1. alpha-Al₂O₃ (R3̄c, rhombohedral), tantalum on the aluminum site, charge +1, spin 1/2, about C1 symmetry, nucleus: Al with 6 O at 1.82 to 2.01 Å, 2.87 Å from the atom with the most spin: HSE06 (remark: the isotropic part lacks core polarization) isotropic component of the aluminum-27 hyperfine interaction 14.8 MHz, ²⁷Al dipolar hyperfine coupling b (A_∥ = a_iso + 2b) 0.64 MHz
2. initially bare amorphous HfO2, then modified (O replaced by 2 Cl: 0.8 per nm²), recoil ejection of HfCl from the surface, kick along the outward normal to the group HfCl as a whole with ligands that it shared with its neighbours, which has 5 Hf-O and 1 Cl-Hf bonds to the surface and whose Hf lies 1.50 Å below the highest atom, 1.19 nm² cell at 0 K: r²SCAN (remark: a learned potential made the glass) avg. Bader charge (bonded O neighbors, pre-kick) -1.27 e
3. HfZrO4 (Pc), Rh on Hf's site, net spin 1 μB at charge 0 and 0 μB at charge -1: HISS (remark: this method missed its lab check) (0/-) defect level above the top of the valence band 2.27 eV, (0/-) defect level below the bottom of the conduction band 4.23 eV
4. m-ZrO₂, silicon–calcium defect pair (Si_Zr–Ca_Zr), charge -1, spin 1/2, about C1 symmetry, nucleus: Zr with 7 O at 2.03 to 2.24 Å, 2.22 Å from the atom with the most spin: DD-PBE0 on HSE06 geometries (remark: this charge is never the stable one) ⁹¹Zr nuclear quadrupole coupling constant (NQCC) 28.1 MHz, Voronoi atomic spin population ρ -0.007 electrons
5. surface reaction CH₃CH₂I* → CH₂CH₂I* + H* over Ir(111) at a Me-amd coverage of 2.5 per nm², 1.61 nm² cell, Me-amd: N,N'-dimethylacetamidinate: harmonic transition-state theory on optB88-vdW//rev-vdW-DF2 (remark: the same calculation in rev-vdW-DF2 missed its lab check on clean surfaces' barriers) log10 of the forward rate constant in s⁻¹ at 200 °C 5.1, log10 of the forward rate constant in s⁻¹ at 300 °C 6.4, log10 of the forward rate constant in s⁻¹ at 400 °C 7.3, log10(k_rev/s⁻¹) at 300 °C, per site at unit coverages 4.5, log10(s_r) at 300 °C, with s_r the reactive sticking coefficient without blocking by the layer -3.2
6. zinc-blende SiC, platinum on the silicon site, 3C polytype, charge -1, spin 3/2, about Td symmetry, nucleus: Pt with 4 C at 2.07 Å, part of the defect and with the most spin: PBEsol on HSE06 geometries Voronoi atomic spin population ρ 0.585 electrons
7. a-InGaZnO (In:Ga:Zn = 1:4:1), O atom (neighbours Ga at 1.82 Å (which has 3 O), Ga at 1.86 Å (5 O), Zn at 2.02 Å (5 O); 2.86 Å from the defect) at interstitial H (charge -1; as H on metal; nearest metals Ga at 1.6 Å, Zn at 1.8 Å, Ga at 2.8 Å, Ga at 2.9 Å and In at 3.1 Å): r²SCAN (remark: such values missed their lab check; a learned potential made the glass; usually not the lowest form at this charge; includes a lasting rearrangement of the glass; the sign means little, as η is near 1) C_Q(¹⁷O) 5.15 MHz, asymmetry parameter η of the electric field gradient tensor 0.89
8. bare Mo(110), band of the bend of CH bonded to two C and N (the higher in wavenumber of 2 such; 2 modes per cell) at the reacting site after the step SiH3(NiPr2) → SiH3* + NiPr2*, 1.1 nm² cell: PBEsol (remark: not checked against measurements; the product may have lower forms) IR intensity per cell from the dynamic dipole normal to the surface 5.8 km/mol
9. CHCHCHCHCC + O → CCHCHCHCC + OH reaction with all species adsorbed on Rh(100): harmonic transition-state theory on RPBE//rev-vdW-DF2 log10 of the forward rate constant in site⁻¹ s⁻¹ at 200 °C and unit coverages 4.1, log10 of the forward rate constant in site⁻¹ s⁻¹ at 300 °C and unit coverages 5.6, log10 of the forward rate constant in site⁻¹ s⁻¹ at 400 °C and unit coverages 6.6, log10(k_rev/s⁻¹) at 300 °C, per site at unit coverages 1.3
10. threefold-coordinated Ge atom with one dangling bond and three Ge neighbours, near the interface between GeO₂ and Ge(001), 1.5 Å into the Ge from interface 2, total charge 0, reaction: Ge• + H2O → Ge-OH + H: HSE06 (remark: one path at one site in one model; the end is hardly a minimum; not checked against measurements) final-state energy relative to the isolated neutral dangling bond and gas-phase H₂O 1.73 eV
11. HfS₂ (P-3m1) with V replacing 4.17% of the Hf atoms, i.e. 6.2×10²⁰ V atoms per cm³, layered bulk, periodic dopants (q = 0), undoped r2SCAN+rVV10 cell, w/o SOC: r2SCAN on r2SCAN+rVV10 geometries (remark: not checked against measurements) calculated average minority-spin in-gap impurity band energy relative to the VBM 1.27 eV, calculated minority-spin in-gap impurity band minimum (energy above the VBM) 1.17 eV, calculated minority-spin in-gap impurity band maximum above the valence band edge 1.30 eV, in-gap impurity band (IB) occupancy for minority spin 0.0 %, proportion of the impurity-induced minority-spin gap states residing on vanadium 67 %, degree of localisation of the minority-spin in-gap impurity band on the atoms neighbouring V 7 %
12. orthorhombic TiSi₂ (Fddd, orthorhombic), rhenium on the titanium site: r²SCAN Bader charge on Re -0.60 e, local magnetic moment on Re 0 μB, relaxation volume -5.6 Å3, nearest Re–Si separation 2.54 angstrom, nearest Re–Ti separation 3.20 angstrom
13. a single Cu adatom on Cu(100) with Sn in a quarter of its top layer: r2SCAN+rVV10 (remark: not checked against measurements; the adatom is partly embedded, or the surface buckles under it; the added element's arrangement is assumed) adatom–substrate atom exchange barrier 0.373 eV
14. F on O's site in amorphous In-Ga-Zn oxide (In:Ga:Zn = 1:1:2), at an O site originally bonded to In at 2.04 Å, Zn at 2.07 Å, Zn at 2.10 Å, In at 2.17 Å, Fermi level at the conduction band minimum, against ½F2 and ½O2: HISS (remark: a learned potential made the glass; not checked against measurements; one site in one model) charged-state formation energy (q = +1) -0.91 eV
15. rutile TiO₂ (P4₂/mnm, tetragonal), vacancy–gallium defect pair (V_O–Ga_Ti), charge 0, spin 1/2, about C1 symmetry, nucleus: Ti with 6 O at 2.00 to 2.02 Å, with the most spin: DD-PBE0 on HSE06 geometries (remark: the defect's images may have set the spin's place) Voronoi atomic spin population ρ 0.558 electrons
16. a-InGaZnO (In:Ga:Zn = 5:1:6), O atom (bonded to 1 In and 3 Zn; 2.11 Å from the defect) at interstitial H (charge +1; as a hydroxyl; nearest metals Zn at 2.5 Å, Zn at 2.5 Å, Zn at 2.5 Å, Zn at 2.6 Å and Zn at 2.8 Å): LAK on r2SCAN geometries (remark: such values missed their lab check; a learned potential made the glass; includes a lasting rearrangement of the glass) C_Q(¹⁷O) -2.03 MHz
17. near-interface N dangling bond with mixed back bonds (two Ga, one Al) for SiO₂ on polar-oriented Al₀.₂₅Ga₀.₇₅N, 0.8 Å into the Al0.25Ga0.75N from interface 2, the N face, (000-1), of Al0.25Ga0.75N against SiO2, total charge 0, reaction: N-H + H′2 → N-H′ + HH′: RPBE (remark: one path at one site in one model; not checked against measurements) relative energy of the initial configuration (zero: neutral passivated defect alone + gaseous H₂) 0.11 eV, E(TS) w.r.t. isolated passivated site (q = 0) + gas-phase H₂ 2.44 eV, E_final − [E(isolated neutral passivated site) + E(H₂, gas)] 0.11 eV
18. cleavage of the In–N bond by aqueous F⁻ in the InF₂(H₂O)-NHIn(OH)₂(H₂O) cluster model of InN, with 3 extra explicit water molecules and 1 M etchant, route where the new group first attaches to the metal: ωB97M-V/C-PCM//B3LYP-D4 (remark: this method missed its lab check; includes the metal's uptake of water; the metal may hold too few waters; forms with a further bridge, which can be much lower, were left out) G(reactant complex) − G(separated reactants) at 25 °C -80.8 kJ/mol, free energy of the In–F bond-forming transition state TS1 relative to the isolated reactants at 25 °C -41.9 kJ/mol, G(intermediate) − G(separated reactants) at 25 °C (bond intact, new non-aqua ligand on the metal) -92.1 kJ/mol, Gibbs free energy of TS2 (In–N bond cleavage) relative to the separated reactants at 25 °C -13.3 kJ/mol, G_rel of the product complex (25 °C, reference: infinitely separated reactants) -93.1 kJ/mol
19. bare (110)-oriented In₀.₅Ga₀.₅As substrate, etch step NF3(g) → F (on 1 In) + NF2 (on 1 As) (NF3 breaking its N-F bond), 1.46 nm² surface cell: r2SCAN+rVV10 (remark: the alloy is an ordered stand-in) Δμ_z per cell (TS − initial surface, z pointing out of the surface) 0.08 e Å, dipole change Δμ per cell along the outward surface normal (adsorbed-product state minus starting surface) -0.38 e Å
20. gas-phase protolytic ligand exchange between IrCl(CO)₃ and (CH₃)₃CNH₂ forming Ir((CH₃)₃CNH)(CO)₃ and HCl: collision-limit rate theory on ωB97M-V//ωB97X-D3(BJ) (remark: this method missed its lab check on rates; no saddle was found, and the real rate may be far lower) log10 of an upper limit on the rate constant (cm³ molecule⁻¹ s⁻¹) at 100 °C in the high-pressure limit -25.1, log10 of an upper limit on the rate constant (cm³ molecule⁻¹ s⁻¹) at 200 °C in the high-pressure limit -22.1, log10 of an upper limit on the rate constant (cm³ molecule⁻¹ s⁻¹) at 300 °C in the high-pressure limit -20.2, log10 of an upper limit on the rate constant (cm³ molecule⁻¹ s⁻¹) at 400 °C in the high-pressure limit -18.8
21. gaseous PtF, name: platinum monofluoride: binary-encounter-Bethe (BEB) theory on Hartree-Fock orbitals with an ωB97M-V threshold (remark: not checked against measurements; its ionization threshold is unsure) Maxwellian electron-impact ionization rate coefficient at T_e = 2 eV 1.8e-16 m³/s
22. exchange reaction WHCl₅(g) + SiH₄(g) → WH₂Cl₄(g) + SiH₃Cl(g): ωB97M-V//ωB97X-D3(BJ) (remark: not checked against measurements) 298 K reaction enthalpy -60.7 kJ/mol, reaction Gibbs energy Δ_rG at 100 °C and 1 bar -66.2 kJ/mol, reaction Gibbs energy Δ_rG at 200 °C and 1 bar -67.7 kJ/mol, reaction Gibbs energy Δ_rG at 300 °C and 1 bar -69.2 kJ/mol, reaction Gibbs energy Δ_rG at 400 °C and 1 bar -70.7 kJ/mol
23. a-Ga-Zn-O (cation ratio Ga:Zn = 5:1), O atom (of those within 4 Å) whose 1s level changes most at an O vacancy (charge +2): r2SCAN with a full core hole (remark: such values missed their lab check; a learned potential made the glass; some sites include a lasting rearrangement of the glass) site-averaged oxygen K-edge X-ray absorption onset for the 5 atoms bound to 3 gallium and 1 zinc (taken at 0.25 Mb after 1 eV broadening and calibration to the experimental peak of ZnO) 532.70 eV, centroid of the O K-edge X-ray absorption spectrum between 528 and 548 eV, broadened by 1 eV, aligned to the experimental peak of ZnO and averaged over 35 sites 538.65 eV, min E_centroid across 35 sites for O K-edge XAS (528–548 eV, 1 eV broadening, calibrated on the measured ZnO peak) 538.20 eV, centre of gravity of the oxygen K-edge X-ray absorption from 528 to 548 eV, with 1 eV broadening and the energy scale set by the measured ZnO peak, largest of 35 site values 539.19 eV, O K-edge NEXAFS centroid variability between sites (1 SD, n = 35) 0.25 eV, normalized first moment of the O K-edge XAS (528 to 548 eV, 1 eV broadening, aligned to the measured ZnO peak), averaged across the 6 sites with bonds to 2 Ga and 1 Zn 538.63 eV
24. surface step HBr_ads → Br_ads + H_ads on D0_23-ZrAl₃(110) (Al-terminated): optB88-vdW//rev-vdW-DF2 (remark: the same calculation in rev-vdW-DF2 missed its lab check) forward barrier E_a,fwd, referenced to the adsorbed reactant 0.08 eV, E_TS relative to the gas-phase reactant -0.25 eV
25. Si(001)–HfO₂ interface, O atom (bonded to 3 Hf at 2.00 to 2.17 Å; 3.5 Å from the defect's centre; 2.9 Å into the amorphous HfO2 from the interface) at an O vacancy with added H (charge +3; 0.5 Å into the amorphous HfO2 from the interface) in a stack: PBEsol ΔSCF on HSE06 geometries (remark: atoms' shifts narrowly missed their lab check; one small model of the interface; includes a wider rearrangement of the stack; atoms move off their sites; the passivant doesn't stay bonded at the defect) defect-induced shift in the O 1s binding energy of the same atom 0.90 eV, initial-state contribution to the O 1s core-level shift relative to the same atom without the defect 0.83 eV, final-state contribution to the O 1s core-level shift relative to the same atom without the defect 0.07 eV
26. fully dehydroxylated α-quartz SiO₂(0001) face with surface siloxane bridges, C atom (in C3H8N; bonded to 3 H and N) of the adsorbed product of the step Hf(NEtMe)4 → Hf(NEtMe)3* + NEtMe*, coverage 0.70 × 10¹⁴ cm⁻²: r2SCAN on r2SCAN+rVV10 geometries (remark: the product may have lower forms) C Bader charge (ground state) 0.25 e, net Bader charge of the core-ionized carbon atom, core-hole charge included -0.79 e, screening electrons gained by the adsorbate with the core hole (Bader count, which overstates charge transfer) 0.12
27. bare (111)-oriented Cu₂O substrate, etch step HBr(g) → Br (on 1 Cu) + H (on 1 O), with the surface's Cu-Cu formed, and Cu-Cu parted (HBr splitting its H-Br bond, starting over Cu and O), 1.24 nm² surface cell: r2SCAN+rVV10 (remark: the surface is metastable, as it has a lower form) E_HOMO − E_vac of the slab before reaction -5.20 eV, slab LUMO energy vs. vacuum before the reaction step -4.31 eV, dipole change Δμ per cell along the outward surface normal (adsorbed-product state minus starting surface) -0.05 e Å
28. short-circuited Mo(110)/Pca2_1-Hf₀.₅Zr₀.₅O₂(001)/Mo(110) heterostructure, 8 cation planes thick, ordered alloy, bcc Mo strained to fit the film, abrupt single-domain model, polarization counted from cubic fluorite, with Mg in place of all the outermost cations and 1 O removed for each outermost cation at its top interface, polarized toward the top interface, at the interface that the polarization points away from: r2SCAN+rVV10 (remark: not checked against measurements; the film became distorted at an interface) areal number density of film Zr to electrode Mo contacts 13.9 per nm², closest Zr(film)···Mo(electrode) contact 2.95 angstrom, mean separation of film Zr and electrode Mo atoms in contact across the interface 3.43 angstrom
29. diamond-cubic Ge (Fd-3m), Tc on Ge's site, net spin 1 μB at charge 0 and 0 μB at charge -1: HISS (remark: such barriers missed their lab check, and real ones can be far lower) classical electron trapping barrier from configuration-coordinate potential energy curves, defect charge 0 before capture 1.44 eV, nonradiative electron capture barrier in the Marcus approximation, charge state 0 before capture 1.89 eV, activation barrier for capture of a hole at charge -1, Marcus model 0.29 eV
30. cubic BAs (F4̄3m, cubic), [100] tensile test under a steady hydrostatic tensile preload of 2 GPa, otherwise free to deform, stress and strain zeroed after preloading: r²SCAN transverse strain perpendicular to the loading direction and to [010] at 30% tensile strain -0.4 %, transverse strain perpendicular to the loading direction and to [010] at 32.5% tensile strain -0.4 %, transverse strain perpendicular to the loading direction and to [010] at 35% tensile strain -0.3 %, transverse strain perpendicular to the loading direction and to [010] at 37.5% tensile strain -0.4 %
31. thermal ALD of MoSi₂ on Si-terminated hexagonal MoSi₂(101̄1) by sequential exposure to MoI₄, SiCl₄ and H₂, doses: 10 Pa for 2 s then 100 Pa for 10 s then 100 Pa for 10 s, with 5 s purges: a mean-field microkinetic model on optB88-vdW//rev-vdW-DF2 (worse than guessing on published processes) (remark: this model missed its lab check; growth from the precursor alone may be false; saturation is unsure, as dense layers rebuild the surface; unlimited, CVD-like growth from an endless supply of gas, off the film's composition, with solid MoI2 favoured) net Mo loading per cycle at T = 200 °C 6.8 atoms/nm², net Si loading per cycle at T = 200 °C 0.00 atoms/nm², net Mo loading per cycle at T = 300 °C 550 atoms/nm², net Si loading per cycle at T = 300 °C 0.019 atoms/nm², net Mo loading per cycle at T = 400 °C 13000 atoms/nm², net Si loading per cycle at T = 400 °C 0.26 atoms/nm²
32. H-terminated Si₀.₅Ge₀.₅(100)-(2×1) with one H per dimer atom, etch step H2O2(g) → H2O (near the surface, with no covalent bond to it) + O (on a further Ge and its neighbour Ge), with the surface's Ge-Ge and Ge-Ge parted (the first reaction of H2O2 near the Ge-Ge back bond of (*Ge)(*Si)(*SiH)GeH), near the site: one Ge that starts bonded to Si at 2.38, Ge at 2.44, Ge at 2.44 and Ge at 2.46 Å, 1.22 nm² cell: r2SCAN+rVV10 (remark: one random arrangement of the alloy) scissile O–O bond length in the transition-state geometry 1.86 angstrom, lower bound for the imaginary wavenumber at the transition state 496 cm⁻¹